{"formula": "Fe5Ga2Si", "sg": "C2/m", "case": "double counting: fixed, bands: pbesol, kelvin: 600", "xc": "PBEsol+DMFT at 600 K with a fixed double counting, paramagnetic", "paramagnet's gap by DMFT [eV]": 0.0, "lasting local moment by DMFT [μB]": 2.18, "largest instantaneous local moment along one axis by DMFT [μB]": 2.53}
{"formula": "HfTiZnN", "sg": "Cmcm", "xc": "r2SCAN+DMFT at 600 K with a fixed double counting, paramagnetic", "paramagnet's gap by DMFT [eV]": 0.0, "mass enhancement by DMFT": 1.09, "electronic heat capacity coefficient γ by DMFT, per formula unit [mJ/(mol K²)]": 4.5, "largest instantaneous local moment along one axis by DMFT [μB]": 1.52, "paramagnet's largest lasting local moment along one axis by DMFT [μB]": 0.08}
{"formula": "full-Heusler Co2FeSi", "xc": "r2SCAN+DMFT at 600 K with a fixed double counting, paramagnetic", "paramagnet's gap by DMFT [eV]": 0.0, "largest instantaneous local moment along one axis by DMFT [μB]": 2.69, "paramagnet's largest lasting local moment along one axis by DMFT [μB]": 2.47}
{"formula": "VMn2NiP2", "sg": "Pmc2_1", "xc": "PBEsol+DMFT at 600 K with a fixed double counting, paramagnetic", "paramagnet's gap by DMFT [eV]": 0.0, "largest instantaneous local moment along one axis by DMFT [μB]": 3.30, "lasting local moment by DMFT [μB]": 3.03}
{"formula": "Sr4V3O10", "sg": "I4/mmm", "case": "double counting: fixed, bands: r2scan, kelvin: 600", "xc": "r2SCAN+DMFT at 600 K with a fixed double counting, paramagnetic", "paramagnet's gap by DMFT [eV]": 0.0, "paramagnet's largest lasting local moment along one axis by DMFT [μB]": 0.54, "largest instantaneous local moment along one axis by DMFT [μB]": 1.61}
{"formula": "V3SiN", "sg": "Cmcm", "xc": "r2SCAN+DMFT at 600 K with a fixed double counting, paramagnetic", "paramagnet's gap by DMFT [eV]": 0.0, "mass enhancement by DMFT": 1.25, "electronic heat capacity coefficient γ by DMFT, per formula unit [mJ/(mol K²)]": 8.3, "largest instantaneous local moment along one axis by DMFT [μB]": 1.80, "paramagnet's largest lasting local moment along one axis by DMFT [μB]": 0.15}
{"formula": "Mn3As", "sg": "Cmcm", "xc": "PBEsol+DMFT at 600 K with a fixed double counting, paramagnetic", "paramagnet's gap by DMFT [eV]": 0.0, "largest instantaneous local moment along one axis by DMFT [μB]": 3.79, "paramagnet's largest lasting local moment along one axis by DMFT [μB]": 3.70}
{"formula": "Mn2ZnN", "sg": "Cmcm", "case": "u: 6.3, double counting: fixed, bands: pbesol, kelvin: 600", "xc": "PBEsol+DMFT at 600 K with U = 6.3 eV, no U on the anions and a fixed double counting, paramagnetic", "paramagnet's gap by DMFT [eV]": 0.0, "paramagnet's largest lasting local moment along one axis by DMFT [μB]": 2.60, "largest instantaneous local moment along one axis by DMFT [μB]": 3.06}
{"formula": "B2 TiCo", "sg": "Pm-3m", "case": "double counting: fixed, kelvin: 600", "xc": "r2SCAN+DMFT at 600 K with a fixed double counting, paramagnetic", "paramagnet's gap by DMFT [eV]": 0.0, "observed": "TiCo (Pm-3m): band gap 0 eV (a metal, no gap)"}
{"formula": "Co3Ni", "sg": "Pm-3m", "case": "double counting: fixed, bands: pbesol, kelvin: 600", "xc": "PBEsol+DMFT at 600 K with a fixed double counting, paramagnetic", "paramagnet's gap by DMFT [eV]": 0.0, "mass enhancement by DMFT": 2.34, "electronic heat capacity coefficient γ by DMFT, per formula unit [mJ/(mol K²)]": 72.9, "paramagnet's largest lasting local moment along one axis by DMFT [μB]": 0.88, "largest instantaneous local moment along one axis by DMFT [μB]": 1.64}
{"formula": "TbFe4Al8", "sg": "I4/mmm", "xc": "r2SCAN+DMFT at 600 K with a fixed double counting, paramagnetic", "remark": "4f levels left out; 4f moments left out", "paramagnet's gap by DMFT [eV]": 0.0, "instantaneous local moment by DMFT [μB]": 1.883, "lasting local moment by DMFT [μB]": 0.93}
{"formula": "murdochite-type Ni6MnO8", "sg": "Fm-3m", "case": "double counting: following, bands: r2scan, kelvin: 600", "xc": "r2SCAN+DMFT at 600 K with no U on the anions, paramagnetic", "paramagnet's gap by DMFT [eV]": 2.3, "paramagnet's largest lasting local moment along one axis by DMFT [μB]": 2.90, "largest instantaneous local moment along one axis by DMFT [μB]": 3.10}
{"formula": "Fe6Ga2B", "sg": "P-62m", "xc": "PBEsol+DMFT at 600 K with a fixed double counting, paramagnetic", "paramagnet's gap by DMFT [eV]": 0.0, "largest instantaneous local moment along one axis by DMFT [μB]": 2.35, "paramagnet's largest lasting local moment along one axis by DMFT [μB]": 1.85}
{"formula": "InTi4N3", "sg": "P6_3/mmc", "xc": "r2SCAN+DMFT at 600 K with a fixed double counting, paramagnetic", "paramagnet's gap by DMFT [eV]": 0.0, "mass enhancement by DMFT": 1.18, "electronic heat capacity coefficient γ by DMFT, per formula unit [mJ/(mol K²)]": 4.7, "largest instantaneous local moment along one axis by DMFT [μB]": 1.53, "paramagnet's largest lasting local moment along one axis by DMFT [μB]": 0.07}
{"formula": "Ho2Ru3Ge5", "sg": "Ibam", "xc": "r2SCAN+DMFT at 600 K with a fixed double counting, paramagnetic", "remark": "4f levels left out; 4f moments left out", "paramagnet's gap by DMFT [eV]": 0.0, "mass enhancement by DMFT": 1.06, "electronic heat capacity coefficient γ by DMFT, per formula unit [mJ/(mol K²)]": 2.3, "instantaneous local moment by DMFT [μB]": 1.44, "lasting local moment by DMFT [μB]": 0.05}
{"formula": "GaCr3S6", "sg": "I41/amd", "case": "double counting: fixed, bands: pbesol, kelvin: 600", "xc": "PBEsol+DMFT at 600 K with a fixed double counting, paramagnetic", "paramagnet's gap by DMFT [eV]": 1.1, "paramagnet's largest lasting local moment along one axis by DMFT [μB]": 3.06, "largest instantaneous local moment along one axis by DMFT [μB]": 3.29}